Calculated properties

When an H on metal at an O vacancy holding one H (charge +1) in amorphous InGaZnO_x (In/Ga/Zn molar ratio 3/1/2) is calculated with r2SCAN (remark: such values missed their lab check, which had only other elements; a learned potential made the glass; some sites aren't minima in HSE06; some sites include a lasting rearrangement of the glass), the unsigned quadrupolar coupling C_Q of the ²H nucleus, average of 21 sites is 0.049 MHz, the ²H quadrupole coupling e²qQ/h (C_Q), smallest magnitude among 21 sites is 0.030 MHz, the magnitude of the ²H NQCC C_Q, highest of 21 sites is 0.073 MHz and the standard deviation (1σ) of the magnitude of the ²H quadrupolar coupling constant C_Q over 21 sites is 0.012 MHz.
When interstitial H at the coincidence interface of Si-terminated CoSi2(111) with β-Si3N4(0001) (one solute atom per 0.49 nm², matched at 4:1 surface cells, rotated by 0°, Si3N4 strained by -1.2% and -1.2%) is calculated with r2SCAN (remark: this method missed its lab check; an idealized interface, with no sites tried inside the Si3N4; depends on the coverage, as the cell is narrow; may not be fully relaxed; the fracture surfaces are metastable; holds only for this coverage, as the guest rebuilds the face; includes a transfer of charge that parted faces wouldn't have), the solute-induced change in the work of separation per solute atom in the Rice-Wang model, solute on the Si₃N₄ side after fracture (negative = embrittling) is -0.58 eV and the ΔW_sep (solute on the Si₃N₄ fracture surface) is -0.19 J/m2.
We ran r2SCAN on a pair of substitutional iridium (replacing copper) and interstitial nitrogen atoms in copper (Cu) (space group #225) (108-site supercell, pair separation 4.07 Å, 1 common host neighbor, N coordinated by 6 Cu) and found that its shortest N-Cu interatomic distance is 1.90 Å.
We ran r²SCAN with a full core hole on an O atom (neighbours Zn at 1.95 Å (which has 4 O), In at 2.12 Å (6 O), In at 2.14 Å (5 O), In at 2.29 Å (6 O)) in amorphous InGaZnO_x (In/Ga/Zn molar ratio 1/1/2) (quenched structure 7, no defects, broadening of 1 eV, energy axis shifted so the ZnO peak matches experiment) (remark: such values missed their lab check; a learned potential made the glass) and found that its O K-edge XANES onset energy at σ = 0.25 Mb is 531.51 eV, its center of gravity of the O K-edge absorption from 528 to 548 eV is 538.53 eV, its O K-edge XAS peak position (1st of 3 peaks) is 533.1 eV, its energy of the 2nd of 3 peaks in the O K-edge XANES is 536.3 eV and its energy position of peak 3 of 3 in the O K-edge absorption spectrum is 540.6 eV.
When chromium on the tin site (Cr_Sn) in rutile tin dioxide (energetically preferred configuration in each charge state) is calculated with DD-r²SCAN (remark: the spin is unsure; not checked against measurements), the (+1/0) thermodynamic transition level above the valence band edge is 0.63 eV, the ∂(ε(+1/0) − E_VBM)/∂P is 10 meV/GPa and the pressure derivative of the (+1/0) level depth below the conduction-band minimum is 44 meV/GPa.
We ran r²SCAN+rVV10 on iPrOH adsorbed on bare monoclinic HfO2(001) (coverage 0.95 per nm², intact) (remark: the surface is metastable, as it has a lower form; at best metastable, as a reacted form is lower in r2SCAN+rVV10; a bond of the surface opens) and found that its shortest interfacial O-Hf bond, adsorbate O to substrate Hf is 2.17 Å, its closest H···O hydrogen-bonding contact from adsorbate O-H to the acceptor O is 1.58 Å, its largest Δd(O-H) on adsorption is 0.072 Å and its largest Δd(C-O) on adsorption is 0.043 Å.
We ran harmonic transition-state theory on optB88-vdW//rev-vdW-DF2 on the reaction Al(CH3)2Cl* → Al(CH3)2* + Cl* on Al-terminated θ-CuAl2(001) precovered with 2.2 hfac per nm² (1.83 nm² cell, hfac: hexafluoroacetylacetonate) (remark: the same calculation in rev-vdW-DF2 missed its lab check on clean surfaces' barriers; the layer has a lower arrangement that the search missed; the surface itself rearranges; counts from the reactant's rearranged layer; the top may be too high, as its layer is in a higher form than the reactant's; the search may have missed a lower arrangement of the layer; any barrier to entering the layer is left out; may be too fast, as any rise to the separated fragments isn't counted) and found that its log10(reaction probability per collision from the gas) at 300 °C, site blocking by the layer ignored is -1.4.
We ran transition-state theory with Eckart tunneling on PBE0-D3(BJ)//ωB97X-D3(BJ) on the gas-phase oxidative addition Rh(hfac)(CO) + CH₄ -> RhH(hfac)(CH₃)(CO) (hfac = hexafluoroacetylacetonate) (hfac: hexafluoroacetylacetonate) (remark: the same calculation in ωB97M-V missed its lab check on rates; overstated, as the saddle lies below the reactants; may be far slower at low pressure) and found that its log10 k at 100 °C (high-pressure limit, k in cm³ molecule⁻¹ s⁻¹) is -9.4, its log10 k at 200 °C (high-pressure limit, k in cm³ molecule⁻¹ s⁻¹) is -9.9, its log10 k at 300 °C (high-pressure limit, k in cm³ molecule⁻¹ s⁻¹) is -10.3 and its log10 k at 400 °C (high-pressure limit, k in cm³ molecule⁻¹ s⁻¹) is -10.7.
We ran r²SCAN-D4/SMD//B3LYP-D4 on the aqueous oxidation of the In-N bond of InCl2(H2O)-NH2 (a cluster model of InN) by Br2 (3 further explicit waters, etchant at 1 mol/L, multistep oxidation) (remark: this method missed its lab check; rough, as its top isn't a saddle; the metal has fewer neighbors than in many solids, so may react far more easily than its film; the metal may hold too few waters; ωB97M-V's barriers on metals are below measured ones) and found that its Gibbs free energy barrier at 25 °C (largest rise from the reactants or any preceding minimum) is 68.0 kJ/mol and its base-10 logarithm of the per-bond Eyring rate in s⁻¹ at 25 °C and an etchant concentration of 1 mol L⁻¹ is 0.9.
When the aqueous cleavage of the Ti-O bond of TiF3-OSi(OH)3 (a cluster model of a silicate of Ti) by acid hydrolysis with H3O⁺ (3 further explicit waters, etchant at 1 mol/L, hydrolysis) is calculated with ωB97M-V/SMD//B3LYP-D4 (remark: this method missed its lab check; includes the metal's uptake of water; the metal may hold too few waters; forms with a further bridge, which can be much lower, were left out), the G(reactant complex) − G(separated reactants) at 25 °C is -13.6 kJ/mol, the ΔGTS relative to the free reactants for Ti–O bond scission at 25 °C is 41.3 kJ/mol and the Gibbs free energy change from the separated reactants to the product complex at 25 °C is -10.5 kJ/mol.
We ran optB86b-vdW on a 6-layer stack of MoS₂ in AbA BcB AbA BcB CaC AbA stacking (registry given bottom first, anions in caps) (remark: not checked against measurements) and found that its interlayer distance between the facing atomic planes of layers 1 and 2 from the bottom is 3.037 Å, its interlayer distance between the facing atomic planes of layers 2 and 3 from the bottom is 3.036 Å, its interlayer distance between the facing atomic planes of layers 3 and 4 from the bottom is 3.036 Å, its interlayer distance between the facing atomic planes of layers 4 and 5 from the bottom is 3.035 Å and its interlayer distance between the facing atomic planes of layers 5 and 6 from the bottom is 3.038 Å.
When B on Si's site next to F on O's site in HfSiO4 (space group I41/amd) (in its lowest form at each charge) is calculated with DD-r²SCAN (remark: the pair may not be bound; not checked against measurements), the lowest eigenvalue of the elastic dipole tensor in charge state -2, with the Fermi level at the VBM (positive for lattice expansion) is -2.9 eV, the intermediate principal double-force moment of the defect (elastic dipole, positive = expansive), charge -2, Fermi level at the top of the valence band is 0.4 eV and the maximum eigenvalue of the elastic dipole tensor Pij for q = -2 and EF = E_VBM (positive = expansive) is 7.3 eV.
We ran HSE06 on substitutional scandium (Sc_C) in carbon (C) (space group #227) (charge 0, spin 1/2, about Cs symmetry, nucleus: C with 4 C at 1.52 to 1.54 Å, 3.63 Å from the atom with the most spin, mean of 2 alike) and found that its smallest-magnitude principal value of the ¹³C hyperfine tensor is 5.86 MHz, its intermediate-magnitude principal value of the ¹³C hyperfine tensor is 6.06 MHz, its principal ¹³C hyperfine coupling constant of largest magnitude is 9.53 MHz and its core contribution to A_iso(¹³C) is -0.88 MHz.
When an O atom (neighbours Zn at 1.90 Å (which has 4 O), Zn at 1.92 Å (5 O), Zn at 1.96 Å (4 O); 2.74 Å from the defect) at an O vacancy holding two H (charge 0; as two H on metals; the missing O was bonded to 1 Ga and 3 Zn; nearest metals Ga at 1.6 Å, Zn at 2.1 Å, Zn at 2.2 Å, Zn at 3.0 Å and Zn at 3.5 Å) in a-Ga-Zn-O (cation ratio Ga:Zn = 1:5) is calculated with r²SCAN ΔSCF (remark: not checked against measurements; a learned potential made the glass; includes a lasting rearrangement of the glass), the O 1s core-level binding energy shift relative to the O average in the defect-free film is -0.91 eV.
When gas-phase ligand exchange between RuF₅ and GeH₄ to form RuHF₄ and GeH₃F is calculated with transition-state theory with Eckart tunneling on PBE0-D3(BJ)//ωB97X-D3(BJ) (remark: not checked against measurements; overstated, as the saddle lies below the reactants), the log10 k at 100 °C (high-pressure limit, k in cm³ molecule⁻¹ s⁻¹) is -9.6, the log10 k at 200 °C (high-pressure limit, k in cm³ molecule⁻¹ s⁻¹) is -9.7, the log10 k at 300 °C (high-pressure limit, k in cm³ molecule⁻¹ s⁻¹) is -10.0 and the log10 k at 400 °C (high-pressure limit, k in cm³ molecule⁻¹ s⁻¹) is -10.3.
We ran PBEsol on HSE06 geometries on the complex formed by substitutional gold and substitutional bismuth (Au_Si–Bi_Si) in silicon (Si) (charge +1, spin 3/2, about C3v symmetry, nucleus: Si with 3 Si at 2.34 Å and 1 Au at 2.41 Å, 2.41 Å from the atom with the most spin, mean of 3 alike) (remark: the ground state is unsure; not a gapped ground state in this method; the isotropic part lacks core polarization) and found that its isotropic hyperfine constant a(²⁹Si) is -17.5 MHz and its ²⁹Si anisotropic hyperfine parameter b (with A∥ = a + 2b) is -8.17 MHz.
When Ruddlesden-Popper Sr5Ti4O13 with 1 Sn for Ti in 2 formula units (stress-free, space group P1, the ideal Ruddlesden-Popper cell's axes a ≤ b) is calculated with PBEsol (remark: not checked against measurements; functionals disagree on whether it's polar; includes local shifts around the defects), the average a-axis polar displacement of titanium atoms is 0.009 Å, the avg. Ti polar shift ∥ b is 0.008 Å and the average c-axis polar displacement of titanium atoms is 0.003 Å.
When molybdenum on the hafnium site (Mo_Hf) in hafnium diboride (HfB₂) (space group #191) is calculated with r2SCAN (remark: not checked against measurements; may not be converged with the cell's size), the dissolution energy of Mo with elemental bulk Mo and Hf as reference states is 2.56 eV.
When the third transition state in the aqueous cleavage of the Si-O bond of SiF3-OAl(OH)3⁻ (a cluster model of a silicate of Al) by water (helped by H3PO4) (3 further explicit waters, etchant at 1 mol/L, associative path; at this point: Si-O forms) is calculated with B3LYP-D4/C-PCM, the Si–O distance to the leaving group is 1.773 Å, the magnitude of the unstable-mode frequency is 77 cm-1, the internuclear distance of the nascent Si–O bond is 2.936 Å and the entering group–reaction centre–leaving group angle is 85 °.
We ran RPBE//r²SCAN+rVV10 on the etch step (*N)2(*NH)SiCl + H2O(g) → (*N)(*NH)SiCl(OH) + *NH (H2O breaking the Si-N back bond (to *N)) on β-Si3N4(0001) with 6.0 Cl and 6.0 NH per nm² (1.50 nm² cell) (remark: r2SCAN+rVV10 missed its lab check on barriers) and found that its E(TS) − E(adsorbed reactants) is 2.80 eV, its saddle-point energy relative to the separated-reactant asymptote is 2.83 eV and its activation energy of the reverse reaction is 1.94 eV.
When interstitial F in TiC (space group Fm-3m) (F takes a site of C and pushes that atom out, under 1 bar of F2, if no compound forms) is calculated with r2SCAN (remark: not checked against measurements; beyond the dilute limit, so only a formal value), the log10 of the fluorine solubility (atoms per host atom) at 100 °C is 8.3, the log10 of the fluorine solubility (atoms per host atom) at 400 °C is 3.0 and the log10 of the fluorine solubility (atoms per host atom) at 800 °C is 0.6.
We ran r²SCAN ΔSCF on r²SCAN+rVV10 geometries on a C atom (bonded to 2 H, C and S) of intact adsorbed BuSH on bare monoclinic-phase ZrO₂ (-111) substrate (coverage = 0.75/nm2) (remark: not checked against measurements; at best metastable, as a reacted form is lower) and found that its core-level C 1s binding-energy shift (relative to C bonded to 2 H, C and S in gaseous BuSH) is -0.58 eV, its initial-state part of the C 1s shift (relative to C bonded to 2 H, C and S in gaseous BuSH) is 0.78 eV and its final-state (screening) part of the C 1s shift (relative to C bonded to 2 H, C and S in gaseous BuSH) is -1.36 eV.
When gaseous SiMe3(NCO) (name: (isocyanato)trimethylsilane) is calculated with binary-encounter-Bethe (BEB) theory on G0W0 levels//ωB97X-D3(BJ) (remark: not checked against measurements), the total electron-impact ionization cross section at 100 eV is 16.7 Å², the total electron-impact ionization cross section at 200 eV is 13.4 Å², the total electron-impact ionization cross section at 500 eV is 7.87 Å² and the total electron-impact ionization cross section at 1000 eV is 4.78 Å².
We ran r2SCAN on substitutional In on an Al site near the amorphous Al₂O₃/amorphous In₃GaZn₂O₈ interface (0.3 Å into the amorphous Al2O3 from interface 1, at a site bonded to 4 O, Fermi level at the VBM of amorphous In3GaZn2O8, against tetragonal In and fcc Al) (remark: one site in one model; a charge may be bound only by the small cell; not checked against measurements) and found that its defect formation energy in charge state +1 is 4.41 eV.
We ran HISS on the •Ge≡O3 defect near the GeO₂/Ge(111) interface (within non-crystalline GeO₂, 5.9 Å from interface no. 2) (remark: one site in one model; its depth differs with its charge; the same calculation in HSE06 missed its lab check) and found that its E(+1/0) − EV, with EV of Ge is 0.47 eV.
When Al(CH₃)₂Cl on Al/Rh-terminated RhAl(110) with 15.8 preadsorbed Rh atoms per nm² (1.01 nm² surface supercell) is calculated with rev-vdW-DF2 (remark: an adsorbed state may be short-lived; it may split as it lands), the q_Bader(ads) is 0.56 e, the adsorption-induced work function shift Δφ is -0.42 eV and the largest harmonic frequency of the adsorbed species is 3018 cm-1.
We ran r²SCAN+rVV10 on H-passivated Ge(111) (one H per top Ge atom) in which 2.4 H/nm² have been swapped for F (surface unit cell of 1.25 nm²) (remark: this method missed its lab check on level shifts) and found that its vacuum-level shift ΔE_vac from the unmodified surface, with the slab-interior potential as reference is 0.92 eV.
When one Ar atom in Hf₂Si₂O₅N₂ (amorphous) (at one cell's bottleneck, in a ring of 1 Hf, 5 Si, 4 N and 2 O atoms, centred 2.06 Å from the nearest atom of the undisturbed glass, closest contact Ar to O 2.43 Å) is calculated with r²SCAN on r²SCAN+rVV10 geometries (remark: not checked against measurements; a learned potential made the glass), the activation energy for permeation, from the gas phase to the top of the easiest path through the glass is 3.35 eV.
We ran r2SCAN on an O atom (bonded to 1 Ga and 2 Zn; 3.43 Å from the defect) at an O vacancy with one H 2.1 Å away (charge +1; as H on metal; the missing O was bonded to 3 Ga; the metals nearest to the vacant site are Ga at 1.9 Å, Ga at 2.2 Å, Ga at 2.4 Å, Zn at 2.6 Å and Zn at 2.7 Å) in a-Ga-Zn-O (cation ratio Ga:Zn = 1:2) (remark: such values missed their lab check; a learned potential made the glass) and found that its nuclear quadrupole coupling constant C_Q of ¹⁷O is 5.66 MHz and its electric-field-gradient (EFG) asymmetry η is 0.24.
We ran r²SCAN on HSE06 geometries on Ga on P's site in zinc-blende GaP (space group F-43m) (charge +1, spin 3/2, about Td symmetry, nucleus: P with 4 Ga at 2.36 Å, 6.68 Å from the atom with the most spin, mean of 12 alike) (remark: the ground state is unsure) and found that its Voronoi spin population of the atom is 0.001 electrons.
When platinum in an interstitial position (Ptᵢ) in B-niobium(V) oxide (space group #15) is calculated with HSE06 (remark: a lower state may be missing; spin-orbit coupling matters here, and is left out; less sure for a partly filled d or f shell; a charge may not be stable; the host's gap is unsure; this method missed its lab check), the (+5/+4) thermodynamic transition level above the valence band edge is 0.46 eV and the (+5/+4) thermodynamic transition level below the conduction band edge is 3.62 eV.
We ran HSE06 ΔSCF on r²SCAN+rVV10 geometries on a Sn atom (in C4H13N2OSn; bonded to O and 2 N, and to 2 O of the surface) of the adsorbed product of the step O-Sn(NMe2)3* + H2O → O-Sn(NMe2)2(OH)* + HNMe2 (earlier: Sn(NMe2)4 binds at O-H and loses NMe2 as HNMe2) on surface-hydroxylated bixbyite-structured In₂O₃(111) bearing 3.4 bridge-bonded OH per nm² (coverage = 0.56/nm2) (remark: its lab check passed, but had no case like this; its calibration, in a metal, may not carry over; the product may have lower forms) and found that its EB(Sn 3d5/2) (adsorbate-free surface E_vac = 0, calibrated to one experimental line) is 490.47 eV.